DFT results

Task: estimate the MACE-MPA-0+D3(BJ) (machine-learned potential) result for AlGa3O6 (space group Cm).
Answer: isotropic shear modulus μ (Hill approximation) 76.81 GPa, Hill-averaged Young's modulus 199.9 GPa, Hill-averaged Poisson ratio 0.301, vL (polycrystal) 7.157 km s⁻¹, polycrystalline shear wave velocity 3.817 km s⁻¹ and Debye temperature (elastic) 580.5 K

Task: estimate the LDA result for H4SnN2F2 (space group C2/m) (strained +1.5% in shear between [001] and [010]).
Answer: E_strain -0.018 meV/atom and shear stress σs -0.036 GPa

Q: What does LDA give for Cd3Cu3P4 (space group P-42m)?
A: The volume is 18.1 Å³ per atom.

Task: estimate the MACE-MPA-0 (machine-learned potential) result for Hf3SnO8 (space group P4/mmm).
Answer: ΔEf -3.14 eV per atom